{"compound": "Mo3O5", "space_group": "P-1, #2", "method": "r²SCAN+U", "total magnetic moment per atom [Bohr magnetons per atom]": 0.00}
{"compound": "BaV3Rh5", "space_group": "C2/m, #12", "method": "r2SCAN", "total magnetic moment per atom [Bohr magnetons per atom]": 0.00}
{"compound": "Be7BP3", "space_group": "P2221", "method": "r2SCAN", "total magnetic moment per atom [Bohr magnetons per atom]": 0.00}
{"compound": "HfZr2Ta2Al2Si", "space_group": "Cmcm, #63", "method": "r2SCAN", "total magnetic moment per atom [Bohr magnetons per atom]": 0.00}
{"compound": "Gd2TaO5", "space_group": "Pnma, #62", "method": "r2SCAN", "total magnetic moment per atom [Bohr magnetons per atom]": 0.00}
{"compound": "Ir2OsO6", "space_group": "Pbcn, #60", "method": "r2SCAN", "total magnetic moment per atom [Bohr magnetons per atom]": 0.00}
{"compound": "V3NiSb5", "space_group": "Cmc21, #36", "method": "r²SCAN+rVV10", "total magnetic moment per atom [Bohr magnetons per atom]": 0.00}
{"compound": "Cr2Si", "space_group": "Immm, #71", "method": "r2SCAN", "total magnetic moment per atom [Bohr magnetons per atom]": 0.58}
{"compound": "NaMnOF2", "space_group": "Cmcm, #63", "method": "r²SCAN+U", "remark": "the magnetic order is undecided", "total magnetic moment per atom [Bohr magnetons per atom]": 0.80}
{"compound": "RhIn2", "space_group": "Fm-3m, #225", "method": "r2SCAN", "total magnetic moment per atom [Bohr magnetons per atom]": 0.00}
{"compound": "LaCo9Si4", "space_group": "I4/mcm, #140", "method": "PBEsol", "remark": "the magnetic order is undecided", "total magnetic moment per atom [Bohr magnetons per atom]": 0.22}
{"compound": "Ag3As2", "space_group": "P2/m, #10", "method": "r²SCAN+rVV10", "total magnetic moment per atom [Bohr magnetons per atom]": 0.00}
{"compound": "BaY3InSi2", "space_group": "Pmmn, #59", "method": "r2SCAN", "total magnetic moment per atom [Bohr magnetons per atom]": 0.00}
{"compound": "V4BS8", "space_group": "F-43m, #216", "method": "r2SCAN", "total magnetic moment per atom [Bohr magnetons per atom]": 0.38}
{"compound": "La2NbO5", "space_group": "P21/c", "method": "r2SCAN", "total magnetic moment per atom [Bohr magnetons per atom]": 0.00}
{"compound": "ScMn3P3", "space_group": "R3m, #160", "method": "r²SCAN+rVV10", "total magnetic moment per atom [Bohr magnetons per atom]": 0.00}